Calculated properties

crystalline Tc3Ru on top of amorphous ZrO2, with 7 interfacial O atoms per nm² by r²SCAN (remark: a learned potential made the glass; this method failed its lab check) → EWF 5.003 eV
Ni3Si contact on Ge(110) by r²SCAN with HSE06 band edges → Ec − EF at the interface 0.58 eV, EF − Ev at the interface 0.07 eV
monolayer ZrS2 on an Ag(111) electrode by r²SCAN+rVV10 with HSE06 band edges (remark: this method failed a lab check: a barrier's change between two contacts, against spectra) → Ec − EF at the interface 0.291 eV, EF − Ev at the interface 1.696 eV
amorphous Zr0.8Hf0.2O2/GaN stack by r²SCAN with hybrid band edges (remark: a learned potential made the glass) → valence band offset of GaN with respect to Zr0.8Hf0.2O2 1.147 eV
amorphous TiO2/InP stack by r²SCAN with hybrid band edges (remark: a learned potential made the glass; this method failed its lab check) → conduction band offset of TiO2 with respect to InP 1.277 eV, valence band offset of InP with respect to TiO2 2.055 eV
film of cubic LaAlO3(110) on cubic ZnS(110) by r²SCAN+rVV10 with HSE06 band edges → valence band offset of LaAlO3 with respect to ZnS -2.05 eV, conduction band offset of LaAlO3 with respect to ZnS -0.59 eV
crystalline NbTaN2 on top of amorphous Al2O3, with 7 interfacial O atoms per nm² by r²SCAN with HSE06 band edges (remark: a learned potential made the glass; doubtful) → EF − Ev at the interface 2.604 eV
MgZnO (6.25% Mg)/MgZnO (25% Mg) heterojunction (substrate: Mg0.0625Zn0.9375O(0001)) by HSE06 with spin–orbit coupling (remark: this method failed a lab check: barrier for holes) → valence band offset of Mg0.0625Zn0.9375O with respect to Mg0.25Zn0.75O 0.169 eV
orthorhombic Ni2Si(001) with a cubic CoSi(110) overlayer by r²SCAN+rVV10 → work of separation (WoS) 3.42 J/m2, shortest interatomic distance across the interface 2.19 angstrom, ΔΦ (CoSi relative to Ni2Si) 0.35 eV
P21/m PbTi3O7(100) on F-43m LuNiSb(110) by r²SCAN+rVV10 → work of separation (WoS) 1.35 J/m2, shortest interatomic distance across the interface 2.07 angstrom, interface dipole barrier -0.71 eV
orthorhombic InBr(010) with an orthorhombic Nb2B3(010) overlayer by r²SCAN+rVV10 (remark: this method failed a lab check: work of separation) → work of separation (WoS) 1.27 J/m2
cubic CdSe(110) with a hexagonal NiAs(10-10) overlayer by r²SCAN+rVV10 (remark: this method failed a lab check: work of separation) → work of separation (WoS) 0.53 J/m2